First-principles data

We ran LAK on r²SCAN+rVV10 geometries on N-doped 2H-MoTe₂ (P63/mmc, 6.25% of Te sites substituted, 1.6×10²¹ cm⁻³) (bulk layered compound, periodic impurities in the neutral charge state, lattice vectors from r2SCAN+rVV10 before doping, SOC off) (remark: not checked against measurements) and found that its valence-band velocity renormalisation factor relative to the pristine band, unfolded, at one hole per dopant is 0.90, its surviving spectral weight of the unfolded band (VB, at the energy for 1 hole/dopant) is 59 %, its N orbital weight in the valence band at E_F for one hole per dopant is 0.4 % and its undoped valence-band weight on the to-be-substituted atom at E_F for a hole density equal to the dopant density is 1.1 %.

We ran LAK on r²SCAN geometries on InGaZnO₄ (space group R3m) with 4% Si substitution on the Ga sublattice (4.9×10²⁰ cm⁻³) (Ga/Zn layer-ordered crystal, periodic neutral dopants, pristine r2SCAN cell, no SOC) (remark: not checked against measurements) and found that its doped-to-undoped band velocity ratio at the Fermi surface, corrected for supercell band folding is 1, its unfolded spectral weight at the Fermi level is 99 %, its fraction of the band's weight on silicon at the Fermi surface is 0.4 % and its wavefunction weight of the undoped band on the replaced atom at k_F is 0.7 %.

When germanium-doped α-Ga₂O₃, R-3c, with Ge substituting for 1.56% of the Ga atoms (6.5×10²⁰ /cm³) (periodic neutral impurities, r2SCAN lattice of the undoped host, spin-orbit coupling neglected) is calculated with TASK on r²SCAN geometries (remark: not checked against measurements), the doped-to-undoped band velocity ratio at the Fermi surface, corrected for supercell band folding is 0.99, the unfolded spectral weight at the Fermi level is 96 %, the fraction of the band's weight on germanium at the Fermi surface is 3.4 % and the wavefunction weight of the undoped band on the replaced atom at k_F is 0.9 %.

We ran TASK on r²SCAN geometries on InP (F-43m) with Y on 1.56% of the In sites (3.1×10²⁰ cm⁻³) (periodic array of neutral dopants, at the undoped r2SCAN+rVV10 lattice, no spin-orbit coupling) (remark: not checked against measurements) and found that its doped-to-undoped conduction band velocity ratio at the filling level for one electron per dopant, corrected for supercell band folding is 0.99, its spectral weight of the unfolded conduction band at the level corresponding to one electron per dopant is 95 %, its projection of the conduction band onto Y atoms at the Fermi energy for one electron per dopant atom is 0.6 % and its conduction-band character from the original atom on the dopant site before substitution, at the one-electron-per-dopant Fermi level is 0.8 %.

When rutile GeO₂ (P42/mnm) doped with Zr on 2.08% of the Ge sites (7.5×10²⁰ cm⁻³) (periodic neutral impurities, r2SCAN lattice of the undoped host, spin-orbit coupling neglected) is calculated with TASK on r²SCAN geometries (remark: not checked against measurements), the doped-to-undoped conduction band velocity ratio at the filling level for one electron per dopant, corrected for supercell band folding is 0.98, the spectral weight of the unfolded conduction band at the level corresponding to one electron per dopant is 96 %, the projection of the conduction band onto Zr atoms at the Fermi energy for one electron per dopant atom is 0.4 % and the conduction-band character from the original atom on the dopant site before substitution, at the one-electron-per-dopant Fermi level is 1.2 %.

We ran LAK on r²SCAN geometries on anatase TiO₂ (I41/amd) with a 0.781% F fraction on the O sublattice (4.6×10²⁰ cm⁻³) (periodic neutral impurities, r2SCAN lattice of the undoped host, spin-orbit coupling neglected) (remark: not checked against measurements) and found that its doped-to-undoped band velocity ratio at the Fermi surface, corrected for supercell band folding is 0.98, its unfolded spectral weight at the Fermi level is 99 %, its fraction of the band's weight on fluorine at the Fermi surface is 0.0 % and its wavefunction weight of the undoped band on the replaced atom at k_F is 0.0 %.

When wurtzite CdSe (P63mc) with Cl on 1.39% of the Se sites (2.4×10²⁰ cm⁻³) (periodic array of neutral dopants, at the undoped r2SCAN+rVV10 lattice, no spin-orbit coupling) is calculated with r2SCAN (remark: not checked against measurements), the doped-to-undoped band velocity ratio at the Fermi surface, corrected for supercell band folding is 0.99, the unfolded spectral weight at the Fermi level is 98 %, the fraction of the band's weight on chlorine at the Fermi surface is 0.7 % and the wavefunction weight of the undoped band on the replaced atom at k_F is 0.7 %.

We ran LAK on r²SCAN geometries on SnO₂:P (P42/mnm, 2.08% of Sn sites, [P] = 5.7×10²⁰ cm⁻³) (periodic neutral impurities, r2SCAN lattice of the undoped host, spin-orbit coupling neglected) (remark: not checked against measurements) and found that its doped-to-undoped band velocity ratio at the Fermi surface, corrected for supercell band folding is 1.01, its unfolded spectral weight at the Fermi level is 97 %, its fraction of the band's weight on phosphorus at the Fermi surface is 1.6 % and its wavefunction weight of the undoped band on the replaced atom at k_F is 1.2 %.

When AlSb (F-43m) with Zn on 1.56% of the Al sites (2.7×10²⁰ cm⁻³) (periodic array of neutral dopants, at the undoped r2SCAN+rVV10 lattice, no spin-orbit coupling) is calculated with LAK on r²SCAN geometries (remark: not checked against measurements), the doped-to-undoped band velocity ratio at the Fermi surface, corrected for supercell band folding is 0.96, the unfolded spectral weight at the Fermi level is 91 %, the fraction of the band's weight on zinc at the Fermi surface is 1.7 % and the wavefunction weight of the undoped band on the replaced atom at k_F is 0.2 %.

We ran HSE06 on r²SCAN geometries on InGaZnO4 (R3m) with Lu on 11.1% of the Zn sites (1.4×10²¹ cm⁻³) (crystal with Ga and Zn in separate layers, periodic array of neutral dopants, at the undoped r2SCAN lattice, no spin-orbit coupling) (remark: not checked against measurements) and found that its doped-to-undoped band velocity ratio at the Fermi surface, corrected for supercell band folding is 1.02, its unfolded spectral weight at the Fermi level is 99 %, its fraction of the band's weight on lutetium at the Fermi surface is 1.0 % and its wavefunction weight of the undoped band on the replaced atom at k_F is 0.9 %.

We ran r2SCAN on bulk AlAs (F-43m) in which 1.56% of the arsenic sites are occupied by silicon (impurity density 3.4×10²⁰ cm⁻³) (periodic neutral impurities, r2SCAN lattice of the undoped host, spin-orbit coupling neglected) (remark: not checked against measurements; its carriers are neither clearly free nor bound) and found that its valence-band velocity renormalisation factor relative to the pristine band, unfolded, at one hole per dopant is 0.85, its surviving spectral weight of the unfolded band (VB, at the energy for 1 hole/dopant) is 66 %, its Si orbital weight in the valence band at E_F for one hole per dopant is 10 % and its undoped valence-band weight on the to-be-substituted atom at E_F for a hole density equal to the dopant density is 1.3 %.

When ZnS in the cubic F-43m structure with 3.12% of the S atoms replaced by I (8.0×10²⁰ cm⁻³) (periodic neutral impurities, r2SCAN lattice of the undoped host, spin-orbit coupling neglected) is calculated with TASK on r²SCAN geometries (remark: not checked against measurements; the mass is rough, as the band is strongly mixed), the doped-to-undoped band velocity ratio at the Fermi surface, corrected for supercell band folding is 1.05.

We ran LAK on r²SCAN geometries on Bi-doped In₂O₃ (Ia-3, 6.25% of In sites substituted, 1.9×10²¹ cm⁻³) (periodically repeated neutral dopants, site with 6 O neighbors and point symmetry -3, r2SCAN lattice constants of the pristine host, no SOC) (remark: not checked against measurements; another form is close in energy, and other methods may prefer it) and found that its doped-to-undoped conduction band velocity ratio at the filling level for one electron per dopant, corrected for supercell band folding is 0.86, its spectral weight of the unfolded conduction band at the level corresponding to one electron per dopant is 80 %, its projection of the conduction band onto Bi atoms at the Fermi energy for one electron per dopant atom is 4.0 % and its conduction-band character from the original atom on the dopant site before substitution, at the one-electron-per-dopant Fermi level is 3.5 %.

When 3C-SiC (F-43m) with V on 1.56% of the Si sites (7.6×10²⁰ cm⁻³) (periodic array of neutral dopants, at the undoped r2SCAN lattice, site symmetry -42m, no spin-orbit coupling) is calculated with LAK on r²SCAN geometries (remark: not checked against measurements; another form is close in energy, and other methods may prefer it), the doped-to-undoped conduction band velocity ratio at the filling level for one electron per dopant, corrected for supercell band folding is 0.84, the spectral weight of the unfolded conduction band at the level corresponding to one electron per dopant is 82 %, the projection of the conduction band onto V atoms at the Fermi energy for one electron per dopant atom is 18 % and the conduction-band character from the original atom on the dopant site before substitution, at the one-electron-per-dopant Fermi level is 1.2 %.

When As-doped GaN (P63mc, 1.39% of N sites substituted, 6.1×10²⁰ cm⁻³) (periodic neutral impurities, r2SCAN lattice of the undoped host, spin-orbit coupling neglected) is calculated with r2SCAN (remark: not checked against measurements), the doped-to-undoped conduction band velocity ratio at the filling level for one electron per dopant, corrected for supercell band folding is 1, the spectral weight of the unfolded conduction band at the level corresponding to one electron per dopant is 97 %, the projection of the conduction band onto As atoms at the Fermi energy for one electron per dopant atom is 0.5 % and the conduction-band character from the original atom on the dopant site before substitution, at the one-electron-per-dopant Fermi level is 0.9 %.

When bulk AlSb (F-43m) in which 3.12% of the antimony sites are occupied by germanium (impurity density 5.4×10²⁰ cm⁻³) (neutral dopant repeated periodically, cell clamped at the dopant-free r2SCAN+rVV10 lattice, SO coupling ignored) is calculated with HSE06 on r²SCAN geometries (remark: not checked against measurements), the doped-to-undoped band velocity ratio at the Fermi surface, corrected for supercell band folding is 1, the unfolded spectral weight at the Fermi level is 97 %, the fraction of the band's weight on germanium at the Fermi surface is 3.7 % and the wavefunction weight of the undoped band on the replaced atom at k_F is 2.7 %.

When bulk GaAs (F-43m) in which 3.12% of the arsenic sites are occupied by chlorine (impurity density 6.9×10²⁰ cm⁻³) (neutral dopant superlattice, r2SCAN cell parameters of the undoped host, mm2 (C_2v) symmetry at the dopant, SOC excluded) is calculated with r2SCAN (remark: not checked against measurements), the doped-to-undoped conduction band velocity ratio at the filling level for one electron per dopant, corrected for supercell band folding is 0.81, the spectral weight of the unfolded conduction band at the level corresponding to one electron per dopant is 64 %, the projection of the conduction band onto Cl atoms at the Fermi energy for one electron per dopant atom is 1.7 % and the conduction-band character from the original atom on the dopant site before substitution, at the one-electron-per-dopant Fermi level is 1.3 %.

We ran r2SCAN on α-Ga2O3 (R-3c) with Hf on 6.25% of the Ga sites (2.6×10²¹ cm⁻³) (periodic array of neutral dopants, at the undoped r2SCAN lattice, no spin-orbit coupling) (remark: not checked against measurements) and found that its doped-to-undoped band velocity ratio at the Fermi surface, corrected for supercell band folding is 0.92, its unfolded spectral weight at the Fermi level is 89 %, its fraction of the band's weight on hafnium at the Fermi surface is 5.3 % and its wavefunction weight of the undoped band on the replaced atom at k_F is 3.2 %.

We ran TASK on r²SCAN+rVV10 geometries on 2H-MoTe₂ (P63/mmc) with a substitutional Ge_Te density of 5.4×10²⁰ cm⁻³ (2.08% of the Te sublattice) (bulk layered compound, periodic impurities in the neutral charge state, lattice vectors from r2SCAN+rVV10 before doping, SOC off) (remark: not checked against measurements) and found that its valence-band velocity renormalisation factor relative to the pristine band, unfolded, at one hole per dopant is 0.68, its surviving spectral weight of the unfolded band (VB, at the energy for 1 hole/dopant) is 69 %, its Ge orbital weight in the valence band at E_F for one hole per dopant is 0.8 % and its undoped valence-band weight on the to-be-substituted atom at E_F for a hole density equal to the dopant density is 0.6 %.

We ran r2SCAN on bulk CdTe (F-43m) in which 6.25% of the cadmium sites are occupied by sodium (impurity density 9.0×10²⁰ cm⁻³) (neutral dopant repeated periodically, cell clamped at the dopant-free r2SCAN+rVV10 lattice, SO coupling ignored) (remark: not checked against measurements) and found that its doped-to-undoped band velocity ratio at the Fermi surface, corrected for supercell band folding is 0.89, its unfolded spectral weight at the Fermi level is 88 %, its fraction of the band's weight on sodium at the Fermi surface is 0.2 % and its wavefunction weight of the undoped band on the replaced atom at k_F is 1.0 %.

We ran LAK on r²SCAN geometries on bulk BAs (F-43m) in which Be substitutes for 3.12% of the B (N_Be = 1.1×10²¹ cm⁻³) (periodic neutral impurities, r2SCAN lattice of the undoped host, spin-orbit coupling neglected) (remark: not checked against measurements) and found that its doped-to-undoped band velocity ratio at the Fermi surface, corrected for supercell band folding is 0.98, its unfolded spectral weight at the Fermi level is 92 %, its fraction of the band's weight on beryllium at the Fermi surface is 3.2 % and its wavefunction weight of the undoped band on the replaced atom at k_F is 1.4 %.

When HfS₂ in space group P-3m1 doped to 6.2×10²⁰ cm⁻³ with V on the Hf sublattice (4.17% of sites) (bulk layered compound, periodic impurities in the neutral charge state, lattice vectors from r2SCAN+rVV10 before doping, SOC off) is calculated with r²SCAN on r²SCAN+rVV10 geometries (remark: not checked against measurements), the doped-to-undoped conduction band velocity ratio at the filling level for one electron per dopant, corrected for supercell band folding is 0.95, the spectral weight of the unfolded conduction band at the level corresponding to one electron per dopant is 73 %, the projection of the conduction band onto V atoms at the Fermi energy for one electron per dopant atom is 8.6 % and the conduction-band character from the original atom on the dopant site before substitution, at the one-electron-per-dopant Fermi level is 3.4 %.

When bulk BAs (F-43m) in which Se substitutes for 6.25% of the As (N_Se = 2.3×10²¹ cm⁻³) (periodic neutral impurities, r2SCAN lattice of the undoped host, spin-orbit coupling neglected) is calculated with r2SCAN (remark: not checked against measurements), the doped-to-undoped band velocity ratio at the Fermi surface, corrected for supercell band folding is 0.97, the unfolded spectral weight at the Fermi level is 89 %, the fraction of the band's weight on selenium at the Fermi surface is 8.4 % and the wavefunction weight of the undoped band on the replaced atom at k_F is 3.4 %.

We ran HSE06 on r²SCAN geometries on Zn₂SnO₄ (P₄₁₂₂) with 12.5% Sb substitution for Zn (3.1×10²¹ cm⁻³) (periodically repeated neutral dopants, site with 4 O neighbors and point symmetry 2, r2SCAN lattice constants of the pristine host, no SOC) (remark: not checked against measurements; its carriers are neither clearly free nor bound) and found that its doped-to-undoped conduction band velocity ratio at the filling level for one electron per dopant, corrected for supercell band folding is 0.80, its spectral weight of the unfolded conduction band at the level corresponding to one electron per dopant is 67 %, its projection of the conduction band onto Sb atoms at the Fermi energy for one electron per dopant atom is 11 % and its conduction-band character from the original atom on the dopant site before substitution, at the one-electron-per-dopant Fermi level is 3.3 %.